{"formula": "amorphous Ga-Zn oxide (Ga:Zn = 1:1)", "case": "O atom (bonded to 2 Ga and 1 Zn; 1.74 Å from the defect) at interstitial H (charge -1; as a hydroxyl; nearest metals Zn at 2.4 Å, Zn at 2.5 Å, Ga at 2.6 Å, Ga at 2.7 Å and Zn at 2.7 Å)", "xc": "r2SCAN meta-GGA", "remark": "such values missed their lab check; a learned potential made the glass; metals trap two of the electrons; includes a lasting rearrangement of the glass; the sign means little, as η is near 1", "¹⁷O quadrupolar coupling constant C_Q [MHz]": -4.46, "quadrupolar asymmetry": 0.91}
{"formula": "TiSi₂(001) (Strukturbericht C54, clean surface)", "case": "I atom (bonded to Ti, and to Ti of the surface; one of 4 alike) of intact adsorbed TiI4, adsorbed at an areal density of 0.64/nm²", "xc": "r2SCAN+rVV10", "remark": "the thin slab distorts; the surface is metastable, as it has a lower form; partly dissociated, with a bond stretched by over 18%", "iodine–titanium bond length [Å]": 3.06, "length of the I-Ti bond to the substrate [Å]": 2.90, "height along the surface normal, measured from the adsorbate-free slab's topmost heavy atom [Å]": 2.7}
{"formula": "C segregant at the O-terminated Mo(110)/SiO₂(0001) coincidence interface (SiO₂ as α-quartz)", "case": "optimal segregation site, A = 1.19 nm² per solute, coincidence lattice of 17:6 surface meshes, azimuthal rotation 4.7°, SiO₂ strained by -0.9% and -4.3%", "xc": "r2SCAN meta-GGA", "remark": "an idealized interface, with no sites tried inside the SiO2; the partner has distorted", "q_Bader of the C solute [e]": -1.55, "Voronoi volume of the C solute [Å3]": 9.4}
{"formula": "gaseous Ta(tBu)F4", "case": "name: (tert-butyl)tetrafluorotantalum", "xc": "G0W0@ωB97X-D3(BJ)//ωB97X-D3(BJ)", "remark": "not checked against measurements", "ionization energy of occupied level 7, counted from the highest, degenerate levels grouped [eV]": 14.8, "ionization energy of occupied level 8, counted from the highest, degenerate levels grouped [eV]": 15.2, "ionization energy of occupied level 9, counted from the highest, degenerate levels grouped [eV]": 15.6, "ionization energy of occupied level 10, counted from the highest, degenerate levels grouped [eV]": 15.7, "ionization energy of occupied level 11, counted from the highest, degenerate levels grouped [eV]": 15.7, "ionization energy of occupied level 12, counted from the highest, degenerate levels grouped [eV]": 16.2}
{"formula": "La,Y-codoped polar orthorhombic (Pca2_1) HfO₂ with La on 3.12% and Y on 3.12% of the cation sites and compensating vacancies on 1.56% of the O sites", "case": "no applied stress, Hf₃₀LaYO₆₃ quasirandom supercell (one configuration), homogeneous reversal via polar-spacer layer interchange", "xc": "r2SCAN+rVV10", "remark": "another path to the same state is lower", "V‡ per cation site [Å3]": 35.71, "calculated band gap (at the transition state) [eV]": 4.0}
{"formula": "SiO₂(101) (α-cristobalite, OSiMe3: 2.4 nm⁻², OH: 2.4 nm⁻²)", "case": "surface O atom (bonded to H and Si, and to Ga of the adsorbate; 3.3 Å below the adsorbate-free surface's top heavy atom) beside intact adsorbed GaCl3, adsorbed at an areal density of 0.61/nm²", "xc": "PBEsol ΔSCF on r2SCAN+rVV10 geometries", "remark": "its lab check passed, but had no case like this; one of several forms of this termination", "E_B(O 1s) (adsorbate-free surface E_vac = 0, calibrated to one experimental line) [eV]": 539.10, "O 1s CLS relative to the substrate component [eV]": 1.88}
{"formula": "4H-silicon carbide", "sg": "P6₃mc", "case": "substitutional gallium on the silicon site next to interstitial hydrogen (Ga_Si–Hᵢ), at a cubic (k) Si lattice site, total spin moment 1 μB in the -1 charge state and 0 μB in the -2 charge state", "xc": "HISS", "remark": "one charge is never the lowest (negative U); the pair isn't bound at some charges; such barriers missed their lab check, and real ones can be far lower", "electron capture barrier E_b (classical, CCD, initial charge state q = -1) [eV]": 0.21, "activation barrier for capture of an electron at charge -1, Marcus model [eV]": 0.25, "nonradiative hole capture barrier in the Marcus approximation, charge state -2 before capture [eV]": 0.33}
{"formula": "reaction Hf(CH3)(NH2)Cp2* + H* → Hf(NH2)Cp2* + CH4* on Hf/N-terminated HfN(100)", "xc": "harmonic transition-state theory on RPBE//rev-vdW-DF2", "log10 of the forward rate constant in site⁻¹ s⁻¹ at 200 °C and unit coverages": -0.9, "log10 of the forward rate constant in site⁻¹ s⁻¹ at 300 °C and unit coverages": 1.6, "log10 of the forward rate constant in site⁻¹ s⁻¹ at 400 °C and unit coverages": 3.4, "log10 of the reverse rate constant in s⁻¹ at 300 °C, per site at unit coverages": -0.6}
{"formula": "gaseous N2F4", "case": "name: tetrafluorohydrazine", "xc": "G0W0@ωB97X-D3(BJ)//ωB97X-D3(BJ)", "remark": "not checked against measurements", "ionization energy of occupied level 8, counted from the highest, degenerate levels grouped [eV]": 21.2, "ionization energy of occupied level 9, counted from the highest, degenerate levels grouped [eV]": 21.8, "ionization energy of occupied level 10, counted from the highest, degenerate levels grouped [eV]": 25.4, "ionization energy of occupied level 11, counted from the highest, degenerate levels grouped [eV]": 30.3, "ionization energy of occupied level 12, counted from the highest, degenerate levels grouped [eV]": 39.2, "ionization energy of occupied level 14, counted from the highest, degenerate levels grouped [eV]": 41.1}
{"formula": "monoclinic hafnium dioxide", "case": "substitutional aluminum on the hafnium site next to interstitial copper (Al_Hf–Cuᵢ), charge +3, spin 1/2, about C1 symmetry, nucleus: Hf with 7 O at 2.02 to 2.21 Å, 2.18 Å from the atom with the most spin", "xc": "PBEsol on HSE06 geometries", "remark": "the isotropic part lacks core polarization", "Hf-177 isotropic HFCC [MHz]": -12.8, "¹⁷⁷Hf dipolar HFC A_dip (A∥ = A_iso + 2A_dip) [MHz]": 0.46}
{"formula": "NH2 adsorbed on Mo(110) precovered with 1.8 CH2CHCHCH2 per nm²", "case": "1.12 nm² cell", "xc": "r2SCAN+rVV10//rev-vdW-DF2", "remark": "the same calculation in rev-vdW-DF2 missed its lab check on clean surfaces; the layer has a lower arrangement that the search missed", "formation energy with NH₃(g) and H₂(g) as reference states [eV]": -1.38, "weakening of adsorption relative to the clean surface (positive if weaker) [eV]": -0.07}
{"formula": "aqueous oxidation of the Si-H bond of SiH-H on an edge of a ten-atom cage cut from silicon and capped with H, as on a (100) face (a cluster model of silicon) by H2SO5", "case": "microsolvated by 3 additional waters, 1 M etchant with its components preassociated, oxidation in a single step", "xc": "LC-ωPBE-D3(BJ)/SMD//B3LYP-D4", "remark": "this method missed its lab check; the change with temperature is unreliable; B3LYP-D4 and ωB97M-V disagree, so the saddle may be misplaced", "per-bond log10 TST rate (rate in s⁻¹) for 1 M preassociated etchant at T = 80 °C": -11.3, "per-bond log10 TST rate (rate in s⁻¹) for 1 M preassociated etchant at T = 130 °C": -9.5}
{"formula": "theta-aluminium oxide", "case": "interstitial chromium (Crᵢ) diffusion, path: the lowest for long-range travel along one line, charge 0", "xc": "HSE06 hybrid DFT", "remark": "a rival form or path lies close; the supercell may bias an open shell's anisotropy; not checked against measurements", "strain derivative of the migration barrier for biaxial strain in the (001) plane (tensile positive) [meV/%]": 22, "strain derivative of the migration barrier for uniaxial stress along [100] (tensile strain positive) [meV/%]": -2}
{"formula": "gas-phase EI fragmentation pathway TiF₄(NH₃) + e⁻ → [TiF₄]⁺ + NH₃ + 2e⁻", "xc": "CCSD(T)//ωB97X-D3(BJ)", "remark": "not checked against measurements", "thermochemical onset at 0 K [eV]": 15.27}
{"formula": "acid hydrolysis of the Si–O bond in the SiO₂ cluster model Si(OSiH₃)(OH)₂-OSiH₃ by aqueous H₃O⁺", "case": "no additional explicit waters, 1 M etchant, associative pathway", "xc": "DLPNO-CCSD(T)/CBS//B3LYP-D4 plus ωB97M-V/SMD solvation", "remark": "this method missed its lab check; with so few waters the separated reactants lie too high, so the etchant seems too reactive", "complexation free energy at 25 °C (reactant complex minus separated reactants) [kJ/mol]": 2.3, "relative Gibbs energy of TS1 (Si-O formation, 25 °C, separated reactants taken as zero) [kJ/mol]": 78.4, "ΔG of the adduct intermediate with respect to the separate reactants at 25 °C [kJ/mol]": 57.0, "Gibbs energy of the Si–O cleavage transition state (TS2) at 25 °C measured from the reactants at infinite separation [kJ/mol]": 71.0, "Gibbs free energy of the product complex relative to the separated reactants at 25 °C [kJ/mol]": 43.0}
{"formula": "amorphous InGaZnO₄ generated with a cooling rate of 270 K/ps", "case": "O atom (neighbours Ga at 1.84 Å (which has 2 O), Ga at 1.94 Å (5 O), In at 2.18 Å (6 O); 2.68 Å from the defect) at an O vacancy holding one H (charge 0; as H on metal; the missing O was bonded to 1 In, 1 Ga and 1 Zn; nearest metals Ga at 1.3 Å, Zn at 2.2 Å, In at 2.3 Å, In at 3.1 Å and Ga at 3.5 Å)", "xc": "r2SCAN meta-GGA", "remark": "a learned potential made the glass; it may ionize in a larger cell; this form is never the stable one in HSE06", "s-channel spin population in the atom's projector augmented-wave sphere [electrons]": 0.005, "n_p↑ − n_p↓ within the atomic PAW sphere [electrons]": 0.060}
{"formula": "third intermediate in the aqueous cleavage of the Zr-O bond of Zr(OH)3-OSi(OH)3 (a cluster model of a silicate of Zr) by H2O2 (keeping its O-O bond)", "case": "3 further explicit waters, etchant at 1 mol/L, a path on which the metal first binds the new group; at this point: with the bond whole and a new group other than water on the metal", "xc": "ωB97M-V/SMD//B3LYP-D4", "Zr-O Wiberg bond order (bond to the leaving group)": 0.65, "leaving-oxygen IAO charge [e]": -0.99}
{"formula": "the aqueous cleavage of the In-P bond of In(OH)2(H2O)-PH2 (a cluster model of InP) by H2SO4", "case": "3 further explicit waters, etchant at 1 mol/L, its parts already together, a path on which the metal first binds the new group", "xc": "ωB97M-V/C-PCM//B3LYP-D4", "remark": "this method missed its lab check; includes the metal's uptake of water; the metal may hold too few waters", "G(TS1) − G(separated reactants) for H transfer at 25 °C [kJ/mol]": -27.8, "Gibbs free energy of Int-1 referenced to reactants at infinite separation, bond whole, no new group besides water on the metal, T = 25 °C [kJ/mol]": -66.9, "Gibbs energy of the In–O bond-forming transition state (TS2) at 25 °C measured from the reactants at infinite separation [kJ/mol]": -27.3, "ΔG(separated reactants → In-P cleavage TS3) at 25 °C [kJ/mol]": -61.4}
{"formula": "Ge(100)-2×1 surface saturated with H–Ge–Ge–SH dimers, all oriented the same way within a row", "case": "Cl atom (in Cl3Hf; bonded to Hf; Cl-Hf 2.38 Å; one of 2 alike) of the adsorbed product of the step S-H* + HfCl4 → S-HfCl3* + HCl, adsorbed at an areal density of 0.78/nm²", "xc": "HSE06 ΔSCF on r2SCAN+rVV10 geometries", "remark": "its lab check passed, but had no case like this; the product may have lower forms", "E_B(Cl 2p3/2) (adsorbate-free surface E_vac = 0, calibrated to one experimental line) [eV]": 203.59}
{"formula": "reaction Rh(Me-amd)(CO)2* → Rh(CO)2* + Me-amd* on Rh(111) precovered with 10.2 H per nm²", "case": "1.57 nm² cell, Me-amd: N,N'-dimethylacetamidinate", "xc": "RPBE//rev-vdW-DF2", "remark": "a ligand is bound by another atom than usual; the barrier may be far too high, as the path may not begin at the reactant's lowest pose; DFT didn't follow the whole path", "barrier height from the adsorbed reactant to the transition state [eV]": 0.50}
{"formula": "AlN (P63mc) with Pb on 2.78% of the Al sites (1.3×10²¹ cm⁻³)", "case": "periodic array of neutral dopants, at the undoped r2SCAN lattice, no spin-orbit coupling", "xc": "HSE06 on r2SCAN geometries", "remark": "not checked against measurements", "calculated mean energy of the minority-spin Pb s level in the gap (above the valence band edge) [eV]": 4.31, "calculated bottom of the minority-spin Pb s level in the gap (above the valence band edge) [eV]": 4.14, "calculated top of the minority-spin Pb s level in the gap (above the valence band edge) [eV]": 4.37, "filling of the minority-spin Pb s level in the gap [%]": 0.0, "share on Pb of the minority-spin Pb s level in the gap [%]": 36}
{"formula": "zinc–oxygen bond breaking in Zn(OH)(H₂O)₂–OSn(OH)₃ on reaction with HF in water (cluster model of an oxide of indium, gallium, zinc or tin, for example IGZO or ITO)", "case": "3 extra explicit H2O, [etchant] = 1 M, incoming ligand coordinates to the metal first", "xc": "LC-ωPBE-D3(BJ)/SMD//B3LYP-D4", "remark": "this method missed its lab check; the metal has fewer neighbors than in many solids, so may react far more easily than its film; the metal may hold too few waters; ωB97M-V's barriers on metals are below measured ones; forms with a further bridge, which can be much lower, were left out", "largest free energy barrier at 25 °C measured from the reactants or any preceding minimum [kJ/mol]": 38.9, "log10 of the Eyring rate constant per bond (s⁻¹) at 25 °C and 1 M etchant": 6.0}
{"formula": "In-Zn-O in the amorphous phase (In:Zn at. ratio 1:2)", "case": "O atom (neighbours Zn at 1.94 Å (which has 5 O), In at 2.10 Å (6 O), In at 2.14 Å (6 O), In at 2.28 Å (5 O)), defect-free quenched configuration #5, spectral broadening 1 eV, measured ZnO peak used as the energy calibration standard", "xc": "LAK with a full core hole on r2SCAN geometries", "remark": "not checked against measurements; a learned potential made the glass", "absolute height of the 1st of 3 peaks in the oxygen K-edge absorption spectrum [Mb]": 0.84, "O K-edge absorption cross section at the 2nd of 3 peaks [Mb]": 0.70, "peak absorption cross section σ_peak at the oxygen K edge (3rd peak out of 3) [Mb]": 0.71}
{"formula": "Ga-Zn-O in the amorphous phase (Ga:Zn at. ratio 1:5)", "case": "Zn atom (bonded to 4 O; 3.75 Å from the defect) at an O vacancy (charge 0; the missing O was bonded to 2 Ga and 1 Zn; nearest metals Ga at 1.3 Å, Ga at 1.5 Å, Zn at 2.6 Å, Zn at 3.1 Å and Zn at 3.1 Å)", "xc": "r2SCAN meta-GGA", "remark": "not checked against measurements; a learned potential made the glass; with the core hole its sign may differ", "ΔE_B(Zn 1s, initial state) with respect to the pristine-film Zn average [eV]": 0.27, "ΔE_B(Zn 1s, initial state) with respect to the same site in the defect-free cell [eV]": 0.57}